Calculated properties

We ran r²SCAN+U on monoclinic magnesium nickel tantalum oxide (Mg2NiTa2O8) in C2/c and found that its root-mean-square displacement of Mg along one axis at 298 K is 0.075 Å, its root-mean-square displacement of Ni along one axis at 298 K is 0.069 Å, its root-mean-square displacement of Ta along one axis at 298 K is 0.059 Å and its root-mean-square displacement of O along one axis at 298 K is 0.075 Å.
We ran DFT (r2SCAN) on orthorhombic gadolinium yttrium oxide (GdY7O12) in I212121 and found that its root-mean-square displacement of Gd along one axis at 298 K is 0.062 Å, its root-mean-square displacement of Y along one axis at 298 K is 0.063 Å and its root-mean-square displacement of O along one axis at 298 K is 0.075 Å.
When Li6CoCl8 in Fm-3m is calculated with r²SCAN+U, the root-mean-square displacement of Li along one axis at 298 K is 0.165 Å, the root-mean-square displacement of Co along one axis at 298 K is 0.110 Å and the root-mean-square displacement of Cl along one axis at 298 K is 0.117 Å.
We ran r²SCAN+rVV10 on tetragonal strontium gallium aluminum telluride (SrGaAlTe4) in P4/nbm and found that its root-mean-square displacement of Sr along one axis at 298 K is 0.133 Å, its root-mean-square displacement of Ga along one axis at 298 K is 0.114 Å, its root-mean-square displacement of Al along one axis at 298 K is 0.113 Å and its root-mean-square displacement of Te along one axis at 298 K is 0.114 Å.
When AgB2O4 in I-42d is calculated with DFT (r2SCAN), the root-mean-square displacement of Ag along one axis at 298 K is 0.072 Å, the root-mean-square displacement of B along one axis at 298 K is 0.062 Å and the root-mean-square displacement of O along one axis at 298 K is 0.068 Å.
We ran DFT (r2SCAN) on monoclinic Na3BN2 in P21/c and found that its root-mean-square displacement of Na along one axis at 298 K is 0.119 Å, its root-mean-square displacement of B along one axis at 298 K is 0.094 Å and its root-mean-square displacement of N along one axis at 298 K is 0.110 Å.
We ran DFT (r2SCAN) on Ba3ZrNb2O9 in P-3m1 and found that its root-mean-square displacement of Ba along one axis at 298 K is 0.079 Å, its root-mean-square displacement of Zr along one axis at 298 K is 0.055 Å, its root-mean-square displacement of Nb along one axis at 298 K is 0.054 Å and its root-mean-square displacement of O along one axis at 298 K is 0.081 Å.
When MgAg2In in Fm-3m is calculated with DFT (r2SCAN), the root-mean-square displacement of Mg along one axis at 298 K is 0.133 Å, the root-mean-square displacement of Ag along one axis at 298 K is 0.151 Å and the root-mean-square displacement of In along one axis at 298 K is 0.129 Å.
We ran r²SCAN+rVV10 on monoclinic thallium iron selenide (TlFeSe2) in C2/m and found that its root-mean-square displacement of Tl along one axis at 298 K is 0.216 Å, its root-mean-square displacement of Fe along one axis at 298 K is 0.132 Å and its root-mean-square displacement of Se along one axis at 298 K is 0.152 Å.
We ran r²SCAN+U on hexagonal zinc chromium oxide (Zn2Cr3O8) in P63mc and found that its root-mean-square displacement of Zn along one axis at 298 K is 0.076 Å, its root-mean-square displacement of Cr along one axis at 298 K is 0.064 Å and its root-mean-square displacement of O along one axis at 298 K is 0.074 Å.
When cubic spinel ZnIn2S4 is calculated with DFT (r2SCAN), the root-mean-square displacement of Zn along one axis at 298 K is 0.105 Å, the root-mean-square displacement of In along one axis at 298 K is 0.101 Å and the root-mean-square displacement of S along one axis at 298 K is 0.091 Å.
We ran r²SCAN+rVV10 on tetradymite-type Bi2Te2Se in R-3m and found that its root-mean-square displacement of Bi along one axis at 298 K is 0.117 Å, its root-mean-square displacement of Te along one axis at 298 K is 0.110 Å and its root-mean-square displacement of Se along one axis at 298 K is 0.104 Å.